NH2/NH-terminated amorphous Si3N4 (4.3 NH2/nm², 4.3 NH/nm²), reaction N-H* + RuCpEt(CO)2 → N-RuEt(CO)2* + CpH (RuCpEt(CO)2 = dicarbonyl(cyclopentadienyl)(ethyl)ruthenium) at a full inhibitor layer of acetic acid (bound by AcOH + NH2* → C2H3O2* + NH3; 4.3 per nm²), A = 1.16 nm², P = 10 Pa by transition-state theory on r2SCAN+rVV10 (remark: not checked against measurements; its edge-sharing tetrahedra may be unusually reactive; one patch of a glass that a learned potential made; the slab has a lower form; with estimated vibrations) -> log10 of the net rate per site in s⁻¹, ignoring competing reactions (150 °C) -24.6, log10 of the net rate per site in s⁻¹, ignoring competing reactions (250 °C) -20.2, log10 of the net rate per site in s⁻¹, ignoring competing reactions (350 °C) -17.2
wurtzite GaN (P6_3mc), vacant gallium site (VGa), spin-3/2 defect with charge 0 in a roughly C_3v configuration by r2SCAN on HSE06 geometries -> net spin on all the Ga atoms -0.06 electrons, net spin on all the N atoms 3.06 electrons
reaction Al(C2H5)* → Al* + C2H5* on Al-terminated Al3Ta(110) by rev-vdW-DF2 (remark: this method missed its lab check) -> activation barrier from the adsorbed reactant 0.52 eV
amorphous HfO2 with 6.7×10¹⁴ OH/cm², reaction Hf(NEtMe)4 → HfC12H32N4(H)* (in which the surface's O-H bond parts, with what it took from the surface in brackets; Hf(NEtMe)4 = tetrakis(ethylmethylamido)hafnium) at a full inhibitor layer of butanethiol (bound by BuSH + OH* → C4H9S* + H2O; 3.3 per nm²), A = 1.19 nm², P = 10 Pa by transition-state theory on r2SCAN+rVV10 (remark: not checked against measurements; from a constrained structure, not a true saddle; one patch of a glass that a learned potential made; the product can fall back, so it assumes a further step that takes 1 s; the top may be a constrained point on the way into the layer; with estimated vibrations) -> log10 of the net rate per site in s⁻¹, ignoring competing reactions (150 °C) -3.9, log10 of the net rate per site in s⁻¹, ignoring competing reactions (250 °C) -6.1, log10 of the net rate per site in s⁻¹, ignoring competing reactions (350 °C) -8.4
the reaction O2* → 2 O* on Rh(111) precovered with 9.9 O per nm², 1.01 nm² cell by rev-vdW-DF2 (remark: the layer rearranges into a higher form than its reference, and a lower one may exist; the search may have missed a lower arrangement of the layer) -> O-O distance in the transition state (breaking bond) 1.81 Å, magnitude of the transition state's imaginary frequency (rigid slab) 341 cm-1, net Bader charge on the adsorbate in the transition state -0.87 e, zero-point correction to the forward barrier -0.03 eV
InN (P6_3mc), zirconium on the indium site at the (10-10) inversion domain boundary (IDB*), charge state +1 by PBEsol on r2SCAN geometries (remark: not checked against measurements) -> segregation energy (on the site nearest the fault plane, negative if bound) -0.004 eV, segregation energy (on the lowest site near the fault, negative if bound) -0.125 eV
SrPt2 (Fd-3m), r2SCAN structure by LAK -> ballistic conductance per area (across the (001) plane) 0.577 ×10¹⁵ S/m², ballistic conductance per area (across the (110) plane) 0.589 ×10¹⁵ S/m², ballistic conductance per area (across the (111) plane) 0.566 ×10¹⁵ S/m²
Pt(MeCp)(CH3)3 adsorbed on Si-terminated PtSi(011) (axes b < a < c) by rev-vdW-DF2 (remark: this method missed its lab check) -> adsorption energy (negative if bound) -1.02 eV, formation energy (against Pt(s), CH4(g) and H2(g)) 8.77 eV
first intermediate in the aqueous cleavage of the B-O bond of B(OH)2-OSi(OH)3 (a cluster model of borosilicate glass) by water, 3 further explicit waters, in pure water, associative path; at this point: adduct by ωB97M-V/SMD//B3LYP-D4 -> B-O Wiberg bond order (bond to the leaving group) 0.81, intrinsic atomic orbital charge on the central B 0.90 e, intrinsic atomic orbital charge on the leaving O -0.89 e
pristine m-ZrO2(-111), ordered monolayer of the carboxylic acid C11H5F17O2 (R-COOH → RCOO* + H*, R = 1H,1H,2H,2H-perfluorodecyl, H* on a surface anion) by BEEF-vdW on rev-vdW-DF2 geometries (remark: this kind of calculation missed its lab check) -> packing density with the lowest energy per molecule (out of 2.25 and 3.38) 2.25 molecules/nm²
coincidence interface of Cu(111) with Ta-terminated WC-type TaN(0001), domain-matched at 4:3 surface unit cells, 30° twist, TaN carrying strains of -0.6% and -0.6% by PBEsol (remark: the same calculation in r2SCAN missed its lab check; an idealized interface) -> work of adhesion 4.03 J/m²
PH3 on the fully Si–H terminated Si(110) surface, adsorbed as the whole molecule, 0.80 per square nanometre by ωB97M-V//r2SCAN+rVV10 (remark: not checked against measurements) -> adsorption energy (negative if bound) -0.18 eV